Computed values

| Formula | Space group | System | Theory | Remark | Result |
|---|---|---|---|---|---|
| Sr<sub>7</sub>Al<sub>12</sub>WO<sub>24</sub>Se<sub>2</sub> | Cm | - | HSEsol | the magnetic order is undecided | largest atom-resolved magnetic moment 1.74 Bohr magnetons; magnetic polarization J 0.06 T |
| NaFePO<sub>4</sub> | Pnma | (110) slab | HSE06, as a correction to r2SCAN+rVV10 | - | HSE06 ionization potential 6.17 eV; E<sub>vac</sub> − E<sub>C</sub> (HSE06) 2.09 eV |
| ThNiSi<sub>2</sub> | Cmcm | - | DFT-r2SCAN | - | G-modulus 83 GPa; tensile modulus 209 GPa |
| BaBi<sub>2</sub>S<sub>4</sub> | P-6 | - | DFT-HSE06 | - | calculated electronic band gap 1.84 eV |
| Tl2(IO3)3 | P-1 | (10-1) surface | DFT-r2SCAN | - | surface energy σ 0.32 J/m^2 |
| SrBi<sub>6</sub>V<sub>4</sub>O<sub>20</sub> | P-1 | - | r2SCAN+U | - | bulk modulus B 50 GPa |
| cubic antiperovskite Sr<sub>3</sub>AsN | - | (110) slab | DFT-r2SCAN | - | ionization potential (IP) 1.73 eV |
| Ge<sub>5</sub>Te<sub>7</sub> | C2/m | - | r2SCAN+rVV10 | - | bulk modulus B 30 GPa |
| Cu<sub>2</sub>Ta<sub>4</sub>O<sub>11</sub> | C2/c | - | DFT-r2SCAN | - | G-modulus 44 GPa; tensile modulus 124 GPa |
| CuGe<sub>2</sub>As<sub>3</sub> | Cc | (13-1) slab | DFT-r2SCAN | - | surface energy σ 0.71 J/m^2 |
| K<sub>5</sub>AuCl<sub>4</sub> | C2/m | - | r2SCAN+rVV10 | - | E<sub>f</sub> -1.85 eV per atom |
| MnCo7 | Fm-3m | - | DFT-r2SCAN | - | mass density 8.70 g/cm3; cohesive energy per atom 4.51 eV per atom; density of states at the Fermi energy 0.69 per eV per atom |